Calculated properties

LiIr2Te4 [R-3m] was studied in r2SCAN+rVV10, where its area-normalized exfoliation energy equals 49.6 meV/Å² and its exfoliation energy without dispersion correction equals 27.5 meV/Å².

Ta8Mo7S [P4mm] was studied in r2SCAN+rVV10, where its area-normalized exfoliation energy equals 43.2 meV/Å² and its exfoliation energy without dispersion correction equals 11.1 meV/Å².